formula	space group	method	result
NbTcO6	No. 146	r²SCAN+rVV10	density 4.65 g/cm³; energy above competing phases 89 meV/atom; cohesive energy 5.79 eV/atom
B33 ZrPd	-	PBEsol	density 8.87 g/cm³; states at Fermi level 0.70 per eV per atom
Zn2P2Se6	P-1	vdW-DF3-opt2	density 4.64 g/cm³; energy above competing phases 26 meV/atom
CaPdP	P-6m2	PBEsol	density 5.08 g/cm³; states at Fermi level 0.44 per eV per atom
BaZn4As2	No. 65	r²SCAN+rVV10	density 6.50 g/cm³; energy above competing phases 137 meV/atom; cohesive energy 2.62 eV/atom; states at Fermi level 0.22 per eV per atom
LuMg2SbO6	No. 146	r2SCAN	density 6.39 g/cm³; energy above competing phases 13 meV/atom; cohesive energy 5.48 eV/atom
Sr2NiCu	No. 194	r2SCAN	density 4.13 g/cm³; energy above competing phases 20 meV/atom; cohesive energy 3.07 eV/atom; states at Fermi level 0.79 per eV per atom
CaAu2BeGa	No. 129	r2SCAN	density 9.08 g/cm³; cohesive energy 3.59 eV/atom; states at Fermi level 0.409 per eV per atom